First-principles data

We ran a dielectric-dependent hybrid with spin–orbit coupling on a LaAlO3/NaTaO3 heterostructure on LaAlO3(001) and found that its VBM of the first layer relative to the second layer is 0.281 eV, its calculated E_g(first layer) is 5.680 eV and its calculated E_g(second layer) is 4.474 eV.